Computed values

the surface step H2* → 2 H* over mixed Al/Co-terminated CoAl(110) carrying 7.7 Cl per nm² (0.91 nm² cell) was studied in RPBE//rev-vdW-DF2 (remark: the program warned about an electronic state), where its activation energy of the reverse reaction from the separately adsorbed products equals 2.12 eV and its transition-state energy relative to the gas-phase reactant equals 1.44 eV.
the reaction Al(CH3)3* → Al(CH3)2* + CH3* on Al-terminated RuAl(100) precovered with 1.9 tmm per nm² (1.07 nm² cell, tmm: trimethylenemethane) was studied in optB88-vdW//rev-vdW-DF2 (remark: the same calculation in rev-vdW-DF2 missed its lab check on clean surfaces' barriers), where its activation energy of the reverse reaction from the separately adsorbed products equals 0.79 eV.
Si3H8* → SiH3SiH2SiH2* + H* on Si-terminated C54-TiSi2(111) with preadsorbed C6H6 at 1.7 nm⁻² (1.82 nm² cell) was studied in optB88-vdW//rev-vdW-DF2 (remark: the same calculation in rev-vdW-DF2 missed its lab check on clean surfaces' barriers; an adsorbed state may be short-lived; the saddle is mainly another motion than the bond's breaking), where its activation energy of the reverse reaction from the separately adsorbed products equals 0.40 eV.
Within rev-vdW-DF2, the reaction Si2H6* → SiH3SiH2* + H* on Si-terminated MnP-type RhSi(011) (axes b < a < c) precovered with 4.4 CH2CHCH2 per nm² (1.58 nm² cell) (remark: this method missed its lab check on clean surfaces' barriers; the layer rearranges into a higher form than its reference, and a lower one may exist; the barrier may be too high, as the path starts above the reactants' lowest state; the saddle is mainly another motion than the bond's breaking) is found to have an activation energy of the reverse reaction from the separately adsorbed products of 2.06 eV.
the elementary step MoOBr* → MoBr* + O* on the Si-terminated (110) surface of Mo3Si at a preadsorbed Si coverage of 17.7 nm⁻² (1.35 nm² cell) was studied in RPBE//rev-vdW-DF2 (remark: the surface itself rearranges; an adsorbed state may be short-lived; the saddle has no imaginary mode on a rigid slab; the search may have missed a lower arrangement of the layer), where its activation energy of the reverse reaction from the separately adsorbed products equals 1.41 eV.
Within rev-vdW-DF2, the reaction SiH3CH3* → SiH2CH3* + H* on Si-terminated CoSi2(111) precovered with 5.4 Co per nm² (1.12 nm² cell) (remark: this method missed its lab check on clean surfaces' barriers; the saddle has no imaginary mode on a rigid slab) is found to have an activation energy of the reverse reaction from the separately adsorbed products of 0.75 eV and a transition-state energy relative to the gas-phase reactant of -1.81 eV.
Within RPBE//rev-vdW-DF2, the reaction CH3CH2I* → CH2CH2I* + H* on Mo(110) precovered with 1.8 CH2CHCHCH2 per nm² (1.12 nm² cell) (remark: an adsorbed state may be short-lived; the layer has a lower arrangement that the search missed; the saddle is mainly another motion than the bond's breaking; further bonds break past the saddle) is found to have an activation energy of the reverse reaction from the separately adsorbed products of 0.19 eV.
cleavage of adsorbed OH into coadsorbed H and O on an Rh(111) surface with a preexisting O coverage of 9.9 nm⁻² (1.01 nm² cell) was studied in rev-vdW-DF2 (remark: this method missed its lab check on clean surfaces' barriers; the layer rearranges into a higher form than its reference, and a lower one may exist; the search may have missed a lower arrangement of the layer), where its activation energy of the reverse reaction from the separately adsorbed products equals 0.83 eV.
Within rev-vdW-DF2, HCHO* dissociation to CH2* + O* on Cl/Ir(111) with 7.8 Cl atoms/nm² (1.03 nm² cell) (remark: this method missed its lab check on clean surfaces' barriers; the layer rearranges into a higher form than its reference, and a lower one may exist; the barrier may be too high, as the path starts above the reactants' lowest state; the search may have missed a lower arrangement of the layer; a lower path, on which other bonds change too, may exist) is found to have an activation energy of the reverse reaction from the separately adsorbed products of 1.36 eV.
the reaction HCOOH* → HCO* + OH* on Ru(0001) precovered with 1.3 chd per nm² (1.59 nm² cell, chd: 1,3-cyclohexadiene) was studied in rev-vdW-DF2 (remark: this method missed its lab check on clean surfaces' barriers; an adsorbed state may be short-lived; the search may have missed a lower arrangement of the layer), where its activation energy of the reverse reaction from the separately adsorbed products equals 0.73 eV.
Within optB88-vdW//rev-vdW-DF2, the reaction SiH3CH3* → CH3* + SiH3* on Ru/Si-terminated CsCl-type RuSi(110) precovered with 7.2 Cl per nm² (0.97 nm² cell) (remark: the same calculation in rev-vdW-DF2 missed its lab check on clean surfaces' barriers; the surface itself rearranges; the layer rearranges into a higher form than its reference, and a lower one may exist; the barrier may be too high, as the path starts above the reactants' lowest state) is found to have an activation energy of the reverse reaction from the separately adsorbed products of 1.12 eV.
the dissociation of adsorbed WCl into adsorbed W and Cl on the Si-terminated (112) surface of tetragonal WSi2 precovered with 12.1 Si per nm² (1.24 nm² cell) was studied in rev-vdW-DF2 (remark: this method missed its lab check on clean surfaces' barriers; the surface itself rearranges; the layer rearranges into a higher form than its reference, and a lower one may exist), where its activation energy of the reverse reaction from the separately adsorbed products equals 0.70 eV.
Within optB88-vdW//rev-vdW-DF2, the reaction CpH* → (Cp)* + H* on Ni-terminated δ-Ni2Si(100) (axes b < a < c) precovered with 15.3 Si per nm² (1.05 nm² cell) (remark: the same calculation in rev-vdW-DF2 missed its lab check on clean surfaces' barriers; the surface itself rearranges) is found to have an activation energy of the reverse reaction from the separately adsorbed products of 1.26 eV.
surface AlH(CH3)2 splitting into AlH(CH3) and CH3, all adsorbed, on Al/Ni-terminated NiAl(110) precovered with 7.5 CH3 per nm² (0.94 nm² cell) was studied in RPBE//rev-vdW-DF2 (remark: the layer rearranges into a lower form than its reference; the barrier may be far too high, as the path may not begin at the reactant's lowest pose; counts from the reactant's rearranged layer; the top may be too high, as its layer is in a higher form than the reactant's), where its activation energy of the reverse reaction from the separately adsorbed products equals 1.12 eV.
Within r2SCAN+rVV10//rev-vdW-DF2, the Si3H8* → SiH3SiH2SiH2* + H* step on Si-terminated NbSi2(10-12) at a N(CH3)2 precoverage of 3.9 nm⁻² (1.53 nm² cell) (remark: the same calculation in rev-vdW-DF2 missed its lab check on clean surfaces' barriers; the layer rearranges into a higher form than its reference, and a lower one may exist; an adsorbate has partly split; an adsorbed state may be short-lived; the surface itself rearranges; the top lies below the separated reactants or products) is found to have an activation energy of the reverse reaction from the separately adsorbed products of 0.71 eV.
the surface reaction C2H2(ads) → CHC(ads) + H(ads) on RhAl(110) (Al/Rh termination, Al precoverage 15.8 nm⁻²) (1.01 nm² cell) was studied in rev-vdW-DF2 (remark: this method missed its lab check on clean surfaces' barriers; the surface itself rearranges; an adsorbed state may be short-lived), where its activation energy of the reverse reaction from the separately adsorbed products equals 0.91 eV.